Crystal  Symmetry  System  Functional  Result
tetragonal CdZnGeSe4  I-4, no. 82  -2.4% uniaxial strain along [100]  TASK  calculated min. direct gap 1.999 eV
tetragonal Rb2MoOBr5  I4mm, no. 107  on the lattice of Cs2MoOBr5  PBEsol  net magnetization 0.1 μ_B/atom